We ran SevenNet-l3i5 (machine-learned potential) on a neutral Ge vacancy (site 2 of 3) in Y2CuNi3Ge4 in P-4m2 (30-atom cell, from the pure elements) and found that its defect formation energy is 1.41 eV.
We ran r2SCAN+rVV10 on delta-Sb2Te and found that its lattice constant a is 4.312 Å and its lattice constant c is 17.79 Å. In experiments on it, a = 4.25, c = 17.58 Å.
When monoclinic V4W5 in C2/m is calculated with MACE-MPA-0 (machine-learned potential), the shear modulus (Hill average) is 92.48 GPa, the Young's modulus (Hill average) is 250.9 GPa, the Poisson's ratio (Hill average) is 0.356, the longitudinal speed of sound in a polycrystal is 5.481 km/s, the transverse speed of sound in a polycrystal is 2.588 km/s and the elastic Debye temperature is 351.5 K.
When rhombohedral CoPdNi2 in R3m is calculated with EAM (force field) (remark: without LO-TO splitting), the top optical phonon is 292 cm-1.
When the (001) facet of cubic Ti3Zn2N in P4132 (5.1 Å film) is calculated with DFT (r2SCAN), the calculated band gap is 0.00 eV.
When a Ru_Rh center in cubic RhPdCuIn in F-43m (1 in 8) is calculated with PET-OMAD-S (machine-learned potential), the substitution energy is 1.19 eV.
When Rh substituting for In in CuInTe2 in I-42d (1 in 8) is calculated with DFT (r2SCAN), the mean distance from the doped site to its 4 nearest neighbours is 2.580 Å and the change in volume per atom is -2.604 %.
We ran DFT (r2SCAN) on CsAsH2 in Cm and found that its mean electron mass is 0.72 m_e.
When the (100) facet of tetragonal LaRhNP in P4/nmm (3.9 Å film) is calculated with PET-MAD-S 1.6 (machine-learned potential), the surface energy is 1.30 J/m2.
We ran DFT (r2SCAN) on the (0001) facet of trigonal WCuAl in P3112 (8.5 Å film) and found that its work function is 4.53 eV.
When a neutral Vac_Si center (next to 1 Mo, 3 Si and 8 Ti) in orthorhombic Ti4MoSi3 in Cmmm (32-atom cell) is calculated with DFT (PBEsol), the density of states within about 0.4 eV of the Fermi level is 0.791 states/eV per atom.
We ran MACE-MPA-0 (machine-learned potential) on Nb4AlB in P4/mcc (remark: without LO-TO splitting) and found that its top optical phonon is 519 cm-1.
We ran DFT (r2SCAN) on a neutral Se_Na center in monoclinic NaAlSe2 in C2/m (48-atom cell) and found that its mean outward shift of the defect site's first shell of neighbours is -0.052 Å and its largest shift of a host atom is 0.736 Å.
We ran DFT (r2SCAN) on the (001) facet of monoclinic IrNiO4 in P2/c (5.0 Å film) and found that its net moment is 0.17 μB/atom.
We ran DFT (PBEsol) on the (101) surface of Zr4PtGa in P4/mcc (8.4 Å film) and found that its calculated band gap is 0.00 eV.
We ran hybrid DFT (HSE06) on a thin (001)-oriented layer of MgIn8 (about 10 Å thick, with Ga for the outermost In) and found that its calculated band gap is 0.00 eV.